Simulation summary

| Formula | Space group | System | Method | Remark | Result |
|---|---|---|---|---|---|
| the aqueous reaction H2O2 + InCl2(NH2)(H2O) → InCl2(ONH2)(H2O) + H2O | - | undissociated molecules at 1 mol/L in pure water, no explicit solvent | r²SCAN-D4/SMD//B3LYP-D4 | checked against only a few measurements | reaction free energy at 25 °C -69.1 kJ mol⁻¹ |
| decomposition of surface-bound SiH2F2 to surface-bound SiH2F and fluorine adatom on Ir(211) | - | - | harmonic transition-state theory on optB88-vdW//rev-vdW-DF2 | the same calculation in rev-vdW-DF2 missed its lab check on barriers; it probably has a faster way to split | log10 k_fwd (s⁻¹) at 200 °C 4.5; log10 k_fwd (s⁻¹) at 300 °C 5.7; log10 k_fwd (s⁻¹) at 400 °C 6.6; base-10 logarithm of the reactive sticking coefficient at 300 °C -6.3 |
| amorphous InGaZnO4 | - | H atom (neighbours Zn at 1.59 Å (which has 3 O), Zn at 1.74 Å (4 O); nearest O at 2.42 and 2.57 Å) at interstitial H (charge -1; as H on metal; nearest metals Zn at 1.6 Å, Zn at 1.7 Å, Ga at 2.5 Å, Ga at 2.8 Å and In at 3.5 Å) | HSE06 on r²SCAN geometries | such values missed their lab check, which had only other elements; a learned potential made the glass; usually not the lowest form at this charge; includes a lasting rearrangement of the glass | quadrupolar coupling C_Q(²H) 0.072 MHz; electric field gradient asymmetry parameter 0.34 |
| an isolated pair of neutral Cs and Ir atoms | - | lowest electronic state found, relative to the separate atoms | scalar-relativistic Hartree-Fock | not checked against measurements; lacks spin-orbit coupling, which matters here | interaction energy ΔE_int at 1.2 Å 141.4 eV; interaction energy ΔE_int at 1.3 Å 90.94 eV; interaction energy ΔE_int at 1.4 Å 58.82 eV; interaction energy ΔE_int at 1.5 Å 38.15 eV; interaction energy ΔE_int at 1.6 Å 24.74 eV; interaction energy ΔE_int at 1.8 Å 10.50 eV |
| transition state for gas-phase oxidative addition of SiH2Cl2 to Co(CH2CHCH2)(CO)2 to give Co(CH2CHCH2)(SiH2Cl)Cl(CO)2 | - | singlet path | ωB97X-D3(BJ) | - | absolute value of the imaginary frequency 106 1/cm; net charge of the first reactant fragment from Hirshfeld population analysis 0.06 e |
| clean C54-TiSi2(001) surface | - | reaction Ru(tmm)(CO)3 → Ru(tmm)(CO)2* + CO* (Ru(tmm)(CO)3 = tricarbonyl(trimethylenemethane)ruthenium) at a full inhibitor layer of acetylacetone (enol) (bound by Hacac → C5H7O2* + H*; 2.6 per nm²), less one molecule per cell,, 1.57 nm² cell | r²SCAN+rVV10 | not checked against measurements; from a constrained structure, not a true saddle; the inhibitors move aside, over an unknown barrier; the slab has a lower form | saddle-point energy relative to the isolated reactants -1.47 eV; surface reaction barrier starting from the adsorbed state 0.08 eV; change in transition-state energy on inhibition, inhibited minus uninhibited, most favourable site on each surface 0.91 eV |
| bixbyite In2O3 | Ia-3, #206 | C_{O}-H_{i}, charge -1, C1 symmetry, local vibrational mode: the 4th highest of 4, a bend or wag of H across its bond to C | DFT (r2SCAN) | - | kinetic energy distribution (KED) fraction for the H atom in the defect 0.77; kinetic energy distribution (KED) fraction for the C atom in the defect 0.10; displacement angle θ relative to ⟨110⟩ (defect H) 7 deg |
| decomposition of surface-bound HCO to surface-bound CO and hydrogen adatom on Co(0001) | - | - | harmonic transition-state theory on r²SCAN+rVV10//rev-vdW-DF2 | the same calculation in rev-vdW-DF2 missed its lab check on barriers; the saddle is mainly another motion than the bond's breaking | log10 k_fwd (s⁻¹) at 200 °C 10.7; log10 k_fwd (s⁻¹) at 300 °C 11.2; log10 k_fwd (s⁻¹) at 400 °C 11.5; base-10 logarithm of the per-site reverse rate constant in s⁻¹ at 300 °C and unit coverages 0.9 |
| a-HfO2 (6.7 OH/nm²) | - | (cyclopentadienyl)tris(dimethylamido)zirconium adsorbed, 1.19 nm² cell | rev-vdW-DF2//r²SCAN+rVV10 | not checked against measurements; includes a rearrangement of the surface; one patch of a glass that a learned potential made | molecular ΔE_ads (negative for binding) -1.45 eV |
| amorphous Si3N4, surface groups: 4.3 NH2/nm² + 4.3 NH/nm² | - | reaction N-H* + SiH(NMe2)3 → N-SiH(NMe2)2* + HNMe2 (SiH(NMe2)3 = tris(dimethylamino)silane), 1.16 nm² cell, gas at 10 Pa | transition-state theory on rev-vdW-DF2//r²SCAN+rVV10 | this method missed its lab check on sticking probabilities; its edge-sharing tetrahedra may be unusually reactive; one patch of a glass that a learned potential made; the slab has a lower form | decadic logarithm of the reverse reaction rate constant, k in s⁻¹, at 250 °C -0.6; log10 γ (γ = reaction probability per collision) at 250 °C -11.7 |
| CO on a-SiO2 with 2.1 Me3SiO and 2.1 OH per nm² | - | coverage 0.69 per nm², intact | r²SCAN+rVV10 | one small patch, and a learned potential made the glass; the surface is metastable, as it has a lower form; at best metastable, as a reacted form is lower in r2SCAN+rVV10 | q_ads (Bader, net) 0.00 e; shift in the local vacuum level above the surface upon adsorption 0.01 eV |
| OH_S substitutional complex in monolayer 1T-ZrS2 without substrate | - | - | dielectric-dependent range-separated hybrid r²SCAN | a shallow level, mostly set by the cell's size; depends on the cell's size; such values missed their lab check | donor level (+1/0) above Ev 2.23 eV; donor level (+1/0) below Ec 0.63 eV; position of the +1/0 defect transition level relative to E_vac -5.28 eV |
| hydroxylated α-Al2O3(0001), with 15.3 bridging OH per nm² | - | C atom (in C8H10O2Ru; bonded to 3 C and Ru; one of 2 alike) of the adsorbed product of the step Ru(dmbd)(CO)3 → Ru(dmbd)(CO)2* + CO (dmbd = 2,3-dimethylbutadiene), coverage 0.73 per nm² | HSE06 ΔSCF on r²SCAN+rVV10 geometries | not checked against measurements; the product may have lower forms | core-level C 1s binding-energy shift (relative to C bonded to 3 C and Ru in gaseous Ru(dmbd)(CO)3) -1.15 eV |
| CCHCH(O)CHCHC* + O* → CCHCHC(O)CHC* + OH* step on the (10-15) surface of Ru | - | - | optB88-vdW//rev-vdW-DF2 | the same calculation in rev-vdW-DF2 missed its lab check; a much lower path may exist | transition-state energy relative to the separately adsorbed reactants 2.15 eV |
| (111)-oriented CoSi2 with a bare surface ending in the atomic planes Si, Co, Si | - | surface Si atom (bonded to 3 Co, and to N of the adsorbate; 0.2 Å above the adsorbate-free surface's top heavy atom) beside intact adsorbed trisilylamine, coverage 0.91 per nm² | r²SCAN+rVV10 | at best metastable, as a reacted form is lower | shortest Si–Co bond 2.29 angstrom; longest Si–Co bond length 2.30 angstrom; surface–adsorbate Si–N bond length 2.04 angstrom |
| a 5-layer stack of BN in Ab Ca Bc Cb Bc stacking | - | sites lettered from the bottom, anions in capitals | HSE06 on r²SCAN+rVV10 geometries | not checked against measurements | M-point conduction-band minimum (CBM) measured from the upper-surface vacuum level -1.087 eV; layer 1 contribution to the CBM (layers counted from the bottom) 27 %; layer 2 contribution to the CBM (layers counted from the bottom) 33 %; layer 3 contribution to the CBM (layers counted from the bottom) 26 %; layer 4 contribution to the CBM (layers counted from the bottom) 12 %; layer 5 contribution to the CBM (layers counted from the bottom) 2 % |